First-principles data

Hg₂ZnO₃(100) [Cmc2₁, #36], 10.5 Å film / DFT (r2SCAN) / E_surf: 0.54 J/m²
WAs2 [C2/m], Te substituting for W, 1 in 12 / DFT-PBEsol / ΔE_sub: 3.37 eV
Y₃PtZn₂ [P-3m1, #164] / DFT (LDA) / near-Fermi-level density of states (DOS, window half-width ≈ 0.2 eV): 0.609 states/eV per atom
Ba₃Si₂GeO₉ [R-3m, #166] / SCAN+rVV10 / electron effective mass: 0.39 m₀
Cu₂SnTe₃ [Cm, #8], Zn atom occupying a Cu lattice site (Zn_Cu), 1 in 10 / hybrid DFT (HSE06) / near-Fermi-level density of states (DOS, window half-width ≈ 0.4 eV): 0.257 states/eV per atom
W₂MoGe₃Si₃ [Cm, #8], neutral Ge monovacancy (V_Ge) (next to 2 Ge, 2 Mo, 3 Si and 3 W), 27-atom cell, from the pure elements / DFT (LDA) (remark: doubtful: it includes the strain energy of another functional's geometry) / defect formation energy: 2.21 eV
MgLa₂Y(110) [P4mm, #99], 7.8 Å film / MS-B86bl / work function: 2.90 eV
Hf₆FeAs₂ [P-62m, #189] / r2SCAN+rVV10 / V/N: 18.4 A^3/atom
Cu2HfSSe2 [P-1], neutral S vacancy, 24-atom cell / TASK / theoretical width of the largest electronic gap close to E_F: 0.992 eV / theoretical electronic gap between occupied and empty levels: 0.992 eV
Ba2IrRh3Ga10 [Cm] / r2SCAN+SOC / theoretical VBM–CBM gap: 0.00 eV
Ta₄Mo₃ [P6/mmm, #191] / HSE12s+SOC / V/N: 17.3 A^3/atom
Ni2Ga2Al, (11-20) film, about 8 Å thick (on the ordered crystal's own axes) / hybrid DFT (HSE06) / theoretical VBM–CBM gap: 0.00 eV
Ba₄PI₅ [P-1, #2], Cl atom occupying an I lattice site (Cl_I) (site 3 of 3), 1 in 15 / hybrid DFT (HSE06) / ΔE_sub: -0.97 eV
Nb4InGaB2 [P-6m2], Ge substituting for Ga, 1 in 4 / HISS / near-Fermi-level density of states (DOS, window half-width ≈ 0.4 eV): 0.254 states/eV per atom
HfAg₃(100) [P4/nmm, #129], 6.4 Å film / DFT-PBEsol / work function: 3.84 eV
PdNi2InSb [P3m1], (11-20) surface, 6.3 Å film / DFT (r2SCAN) / E_surf: 1.11 J/m²
LaZn2In [Pmma], (001) surface, 7.7 Å film / hybrid DFT (HSE06) / theoretical VBM–CBM gap: 0.00 eV
Cd2OTe [I-42d], (110) surface, 8.2 Å film / N12-SX / theoretical VBM–CBM gap: 1.42 eV
V₂Se [P4/nmm, #129], Br atom occupying a Se lattice site (Br_Se), 1 in 8 / rVV10 / near-Fermi-level density of states (DOS, window half-width ≈ 0.4 eV): 0.866 states/eV per atom
TiNbWAl₅ [P4/mmm, #123], Fe atom occupying a W lattice site (Fe_W), 1 in 4 / hybrid DFT (HSE06) / ΔE_sub: -1.23 eV
Ta₄FePt [P4/mcc, #124] / hybrid DFT (HSE06) / theoretical VBM–CBM gap: 0.00 eV
HfNi₂Si₂ [I4/mmm, #139], La atom occupying a Hf lattice site (La_Hf), 1 in 5 / hybrid DFT (HSE06) / ΔE_sub: 0.64 eV
NiTeO [P4/nmm, #129] / OFR2 / near-Fermi-level density of states (DOS, window half-width ≈ 0.4 eV): 0.696 states/eV per atom
Sr₅CaZn₄ [P4/mmm, #123] / PET-OMAD-S (machine-learned potential) / Hill shear modulus: 16.76 GPa / E_Hill: 40.57 GPa / elastic constant C11: 47.07 GPa / elastic constant C12: 11.65 GPa / elastic constant C13: 13.85 GPa / elastic constant C33: 37.75 GPa
Al₅P₄Sb [I-4, #82] / hybrid DFT (HSE06) / V/N: 22.0 A^3/atom
Mo₃S₄Te₂ [Cm, #8] / r2SCAN+rVV10 / reciprocal of the direction-averaged inverse hole effective mass: 0.965 m₀ / Hill shear modulus: 33.78 GPa / E_Hill: 82.65 GPa / polycrystalline Poisson's ratio ν (Hill average): 0.223
Sc₆ZrS₈ [Fm-3m, #225], neutral Zr on the S site (Zr_S) (5-fold site), 30-atom cell / MVS / near-Fermi-level density of states (DOS, window half-width ≈ 0.4 eV): 0.486 states/eV per atom
K₂NaInAs₂ [C2/c, #15], neutral Na self-interstitial (Naᵢ), 24-atom cell / DFT (r2SCAN) / largest displacement of a host atom: 0.401 Å
SrPtPdO₆(11-20) [P312, #149], 10.4 Å film / DFT (r2SCAN) / E_surf: 1.36 J/m²
MgCoAs(110) [Pnma, #62], 5.0 Å film / DFT (r2SCAN) / work function: 4.05 eV
SrMgZn2 [R-3m], (11-20) surface, 9.2 Å film / hybrid DFT (HSE06) / theoretical VBM–CBM gap: 0.00 eV
HfIrCoAl [I-4m2, #119] / vdW-DF2 / net magnetization: 0.25 Bohr magnetons per atom